{"formula": "boron subarsenide (B6As)", "case": "C_As", "xc": "r2SCAN with HSE06 band edges", "(0/-) level relative to the valence band maximum [eV]": 0.14, "(0/-) level's depth below the conduction band minimum [eV]": 3.26}